Computed values

r2SCAN+rVV10 predicts that the chalcopyrite MgSnSb2(213) surface (remark: may be polar) has a surface energy of 0.66 J m-2.

r2SCAN meta-GGA predicts that the (321) surface of Mo3Ir (space group Pm-3n) has a surface energy of 3.00 J m-2.

r2SCAN meta-GGA predicts that the monoclinic CsSbS2(110) surface (space group P21/c) has a surface energy of 0.14 J m-2.

r2SCAN meta-GGA gives the (109) surface of Pd4Cu3Al2 (space group I4/mmm) a surface energy of 1.59 J m-2.

r2SCAN meta-GGA predicts that the (0001) surface of YMn6Sn6 (space group P6/mmm) has a surface energy of 0.87 J m-2.

r2SCAN+rVV10 gives the rhombohedral ordered Hg0.8Zn0.2Se(11-23) surface (space group R3m) a surface energy of 0.35 J m-2.

r2SCAN+U predicts that the monoclinic Sr2FeAl3O8(001) surface (space group P21) has a surface energy of 1.22 J m-2.

r2SCAN meta-GGA predicts that the orthorhombic SrZrO3(100) surface (space group Cmcm) has a surface energy of 1.25 J m-2.

r2SCAN meta-GGA predicts that the orthorhombic ZnAlON(120) surface (space group Pmc21) has a surface energy of 1.92 J m-2.

r2SCAN+rVV10 gives the skutterudite Ge3Ir2Se3(0001) surface a surface energy of 1.26 J m-2.

r2SCAN meta-GGA gives the wurtz-kesterite Ag2ZnSiS4(011) surface a surface energy of 0.33 J m-2.

r2SCAN meta-GGA predicts that the tetragonal SrPd2Zn2(101) surface (space group I4/mmm) has a surface energy of 1.05 J m-2.

r2SCAN meta-GGA gives the tetragonal BaCuTe2(001) surface (space group P4/nmm) a surface energy of 0.20 J m-2.

r2SCAN meta-GGA gives the triclinic Li5NbO5(011) surface (space group P-1) a surface energy of 0.60 J m-2.

r2SCAN+rVV10 gives the tetragonal InSn2Br5(114) surface (space group I4/mcm) a surface energy of 0.21 J m-2.

DFT (PBEsol) gives the (10-10) surface of Mg5Rh2 (space group P63/mmc) a surface energy of 1.14 J m-2.

r2SCAN+rVV10 gives the (11-2) surface of Tl5Hg2Te5 (space group C2/m) a surface energy of 0.37 J m-2.

r2SCAN+rVV10 predicts that the tetragonal Hf3Si2(110) surface (space group P4/mbm) has a surface energy of 2.65 J m-2.

r2SCAN meta-GGA gives the tetragonal Fe4Al3Si(103) surface (space group P4/mmm) a surface energy of 1.81 J m-2.

r2SCAN meta-GGA predicts that the tetragonal Ca2LaAuF8(211) surface (space group I4/mmm) (remark: perhaps lowered by a distortion) has a surface energy of 0.49 J m-2.

r2SCAN+rVV10 predicts that the tetragonal AgIn3P2Se2(001) surface (space group P-4m2) (remark: may be polar) has a surface energy of 1.00 J m-2.

r2SCAN+rVV10 predicts that the monoclinic Mg2Ge2As3P(310) surface (space group C2) has a surface energy of 0.88 J m-2.

r2SCAN meta-GGA gives the monoclinic La5B2N6(310) surface (space group C2/m) a surface energy of 1.13 J m-2.

r2SCAN meta-GGA gives the tetragonal Fe2CoB2(301) surface (space group P4/mbm) a surface energy of 2.83 J m-2.